Computed values

DFT (PBEsol) gives CdCoO2 [P4/mmm] a bulk modulus of 167 GPa.
EAM (force field) gives AlCoTi [I4mm] (remark: doubtful: it relaxed to a cell whose proportions differ from the given one's by over 8%) a bulk modulus of 105 GPa.
MACE-MPA-0 (machine-learned potential) predicts that Au2CoIn3Ni4 [Pm] has a bulk modulus of 93 GPa.
DFT (PBEsol) predicts that GeNi3Se4 [I-42m] has a bulk modulus of 86 GPa.
PET-OMAD-S (machine-learned potential) predicts that N4Nb3Ta [Imm2] has a bulk modulus of 301 GPa.
PET-OMat-S (machine-learned potential) predicts that Ba3NiRu2Ir3As6 [F222] has a bulk modulus of 76 GPa.
DFT (PBEsol) gives BiNbZr3 [C2/m] a bulk modulus of 106 GPa.
HSE06 hybrid DFT gives SeTe7Zn8 [Pmm2] a bulk modulus of 49 GPa.